Simulation summary

Calculations on the reaction Mg-O + HF → Mg-F + H-O of one molecule with one Mg-O bond in MgSiO3 with an amorphous structure (at one 2.03 Å bond picked for a low transition state, with the attacked Mg bonded to 5 O, and the leaving O to 1 Si and 2 Mg at angles of 132° and 134° to the bond, in the product) with r2SCAN+rVV10 (remark: a learned potential made the glass; other bonds change too; the molecule falls apart with no barrier; the attacked bond doesn't fully break) yield a distance from the attacked Mg to the leaving O of 2.41 Å, a distance from the attacked Mg to the molecule's F of 2.02 Å, a distance from the molecule's F to the transferred H of 1.54 Å and a distance from the leaving O to the transferred H of 1.00 Å.